Simulation summary

## AgCuCdSiS4 (space group I-4, #82), P incorporated on the Si sublattice (P(Si)), in the growth that favours it most
r²SCAN with HSE06 band edges results
remark: further charges may be stable
midgap formation energy: 0.72 eV

## YAl7N8 (space group Cm, #8), neutral missing N atom (V(N)), site 4b at 0.03 0.27 0.2, N-rich
DFT (r2SCAN) results
energy of formation: 4.50 eV

## SrLa2Ta2N6(103) slab (space group I4/mmm, #139), N-terminated, with La and N beneath
DFT (r2SCAN) results
isotropic part of the surface stress tensor (positive for tension): 0.3 N/m

## La3AlO6 (space group Cmc21, #36), Al self-interstitial (Al(i))
r²SCAN with HSE06 band edges results
remark: further charges may be stable
ZPL for capture of a valence-band hole (initial charge state +1): 4.13 eV
Franck–Condon relaxation energy on hole trapping by the +1 charge state: 1.24 eV
average phonon energy for hole capture in charge state +1: 63 meV
ΔEb (classical, nonradiative hole capture, q = +1): 1.69 eV
emission maximum assuming radiative hole capture by a center of charge +1: 2.89 eV
FWHM at room temperature of the luminescence from hole capture by a centre of charge +1: 0.72 eV

## bismuth diselenide (space group C2/m, #12)
hybrid DFT (HSE06) results
theoretical energy band gap of an isolated layer: 1.56 eV

## CdS0.5Te0.5 (space group P63mc), random alloy
r²SCAN+rVV10 results
mean nearest-neighbour Cd–S distance: 2.57 angstrom
mean nearest-neighbour Cd–Te distance: 2.80 angstrom

## Zn3BeSe4 (space group P-43m), interstitial Se
r²SCAN with HSE06 band edges results
number of unpaired electrons in the +2 charge state: 0.00
number of unpaired electrons in the +1 charge state: 1
number of unpaired electrons in the 0 charge state: 0.00
number of unpaired electrons in the -2 charge state: 0.00

## Mg3Te2Se (space group Cc), interstitial Mg, in the growth that favours it most
r²SCAN+rVV10 with HSE06 band edges results
remark: further charges may be stable
formation energy (charge +2, Fermi level at VBM): -2.59 eV
formation energy (charge +1, Fermi level at VBM): -0.07 eV
formation energy (charge 0, Fermi level at VBM): 2.75 eV

## Cd2GeSiP4 (space group I-4, #82), missing Si atom (V(Si))
r²SCAN with HSE06 band edges results
E(+/2+) - E_VBM: 0.30 eV
E_CBM - E(+/2+): 1.78 eV
E(0/+) - E_VBM: 0.43 eV
E_CBM - E(0/+): 1.65 eV
E(−/0) - E_VBM: 1.57 eV
E_CBM - E(−/0): 0.51 eV

## stannite copper cadmium germanium selenide (space group I-42m, #121), In incorporated on the Cd sublattice (In(Cd))
r²SCAN with HSE06 band edges results
E(0/+) - E_VBM: 0.84 eV
E_CBM - E(0/+): 0.01 eV

## ZnN4H8Te(001) slab (space group P21, #4), H-terminated, with H (out of HTe), NH (out of N2H3), N, a half layer of H, NH2 (out of N2H3), H, Te (out of HTe) and Zn beneath, from the bulk band edges
hybrid DFT (HSE06) results
conduction band minimum below the vacuum level: 0.58 eV

## hexagonal gallium nitride(21-30) slab, GaN-terminated, with GaN beneath, from the bulk band edges
DFT (r2SCAN) results
VBM depth below vacuum: 6.02 eV
experiment: GaN (P63mc): ionisation energy 7.5 eV (p-type; sum of electron affinity and band gap)

## AgBi3O2(PO4)2 (space group P1, #1), Sn incorporated on the Bi sublattice (Sn(Bi)), site 1a at 0.18 0.59 0.07
DD-RSH-CAM results
E(−/+) - E_VBM: 2.55 eV
E_CBM - E(−/+): 2.51 eV

## C18H12F4MnN2O6(1-10) slab (space group P-1, #2), terminated by H (out of CH), with N, C (out of CF), H, C, C, H, C (out of CO2), C, a half layer of H and 2 H beneath, from the bulk band edges
r²SCAN+rVV10 results
conduction band minimum below the vacuum level: 3.83 eV

## Cu2InAlTe4 (space group I-42m, #121), Mg incorporated on the Al sublattice (Mg(Al)), in the growth that favours it most
r²SCAN+rVV10 with HSE06 band edges results
midgap formation energy: 0.16 eV

## CuPdSbS3 (space group P212121), Gd on Pd's site
r²SCAN with HSE06 band edges results
remark: further charges may be stable; 4f levels left out
E(0/+) - E_VBM: 1.33 eV
E_CBM - E(0/+): 0.02 eV

## Sr5Ge2N6 (space group C2/c, #15), Sb incorporated on the Ge sublattice (Sb(Ge))
r²SCAN with HSE06 band edges results
remark: further charges may be stable
E(−/+) - E_VBM: 2.07 eV
E_CBM - E(−/+): 0.44 eV

## LaPd2Al2(001) slab (space group P4/nmm, #129), La-terminated, with Al beneath and, on the other side, Pd-terminated, with 2 Al beneath
DFT (r2SCAN) results
mean surface excess energy per unit area: 1.42 J/m²
average tensile surface stress (τ11 + τ22)/2: 0.5 N/m

## Ni4PdAlP (space group P4/mmm), (101) surface, ending in Pd over Ni and, on the other side, ending in Ni over Ni and AlP
DFT (r2SCAN) results
mean surface excess energy per unit area: 2.09 J/m²
average tensile surface stress (τ11 + τ22)/2: 1.7 N/m

## Al2SbAs (space group P-4m2, #115), Mg incorporated on the Al sublattice (Mg(Al)), in the growth that favours it most
r²SCAN+rVV10 with HSE06 band edges results
remark: further charges may be stable
formation energy (charge -1, Fermi level at VBM): 1.18 eV

## AlSb0.891As0.109 (space group F-43m), random alloy
hybrid DFT (HSE06) results
Ec(L) − E_VBM: 1.98 eV
energy of the lowest conduction band near the k-point (0.39, 0.39, 0.39) above the valence-band top: 2.06 eV

## SrSn3Sb4 (space group Pnma, #62), neutral missing Sb atom (V(Sb)), site 4c at 0.07 0.25 0.97, Sb-rich
r²SCAN+rVV10 results
energy of formation: 1.35 eV

## YIrGe2(103) slab (space group Immm, #71), YGe2-terminated, with 2 Ge beneath
DFT (r2SCAN) results
E_vac − EF: 3.98 eV

## BeCdSi2P4 (space group I-4, #82), missing P atom (V(P))
DD-RSH-CAM results
E(0/+) - E_VBM: 0.69 eV
E_CBM - E(0/+): 1.40 eV
E(−/0) - E_VBM: 1.24 eV
E_CBM - E(−/0): 0.85 eV

## half-Heusler ScPdSb (space group F-43m), C on Sb's site, in the growth that favours it most
r²SCAN with HSE06 band edges results
formation energy (charge +1, Fermi level at VBM): 5.06 eV
formation energy (charge 0, Fermi level at VBM): 4.42 eV
formation energy (charge -1, Fermi level at VBM): 4.44 eV

## BiSbTe3 (space group R-3m, #166), configurationally random alloy
hybrid DFT (HSE06) results
energy of the lowest conduction band near the k-point (0, 0.07, 1.04) above the valence-band top: 0.79 eV
Ec(k) − E_VBM at zone-boundary k = (0.5, 0, 0.5): 0.90 eV
energy of the lowest conduction band near the k-point (0.07, 0.07, 0) above the valence-band top: 0.90 eV
energy of the lowest conduction band near the k-point (0.23, 0, 0.8) above the valence-band top: 1.00 eV

## SrTiN2 (space group P4/nmm), Eu on Sr's site, in the growth that favours it most
r²SCAN with HSE06 band edges results
formation energy (charge +2, Fermi level at VBM): -0.96 eV
formation energy (charge +1, Fermi level at VBM): -1.18 eV
formation energy (charge 0, Fermi level at VBM): 0.02 eV

## ε-bismuth oxide, C incorporated on the O sublattice (C(O)), site 8e at 0.13 0.06 0.83
hybrid DFT (HSE06) results
remark: further charges may be stable
E(2−/4+) - E_VBM: 2.51 eV
E_CBM - E(2−/4+): 0.76 eV

## copper magnesium tin sulfide (space group I-42m, #121), vanadium incorporated on the Sn sublattice, in the growth that favours it most
r²SCAN with HSE06 band edges results
midgap formation energy: 1.00 eV

## spinel tricobalt tetrasulfide(111) slab, terminated by a half layer of Co, with S beneath
DFT (r2SCAN) results
surface energy per unit area: 1.21 J/m²

## YWB4 (space group Pbam, #55), Al incorporated on the B sublattice (Al(B)), site 4h at 0.21 0.81 0.5, in the growth that favours it most
r²SCAN with HSE06 band edges results
midgap formation energy: 2.30 eV

## BN, Mg migration by the interstitial mechanism, hexagonal, charge +2
CCSD(T) embedded in RPA+ results
remark: this method missed its lab check
E_mig (within the (0 0 1) plane): 0.81 eV